compound, case, theory, remark, result
a free-standing (100) film of 6 cation layers cut from antipolar orthorhombic (Pbca) HfO2, "indexed on a 10.0 × 5.2 × 5.0 Å cell, at -1.5% biaxial strain, bare", r2SCAN on r2SCAN+rVV10 geometries, not checked against measurements, "surface energy γ (mean of both faces, relative to the equally strained crystal) 2.19 J m-2; energy with respect to strain-free monoclinic bulk (P21/c) 652.6 meV per cation; E_rel of the parent bulk at equal strain (ref. unstrained bulk m-phase, P21/c) 72.4 meV per cation; absolute vacuum-level difference between the two surfaces 0.35 eV"
"substrate-free ZrO2 film 6 cation layers thick, cut parallel to the (001) plane of the monoclinic P21/c crystal", bare, one-shot HSE06 on r2SCAN+rVV10 orbitals and geometries, not checked against measurements, surface energy γ (mean of both faces) 1.48 J m-2; energy above the bulk monoclinic (P21/c) polymorph 412.2 meV per cation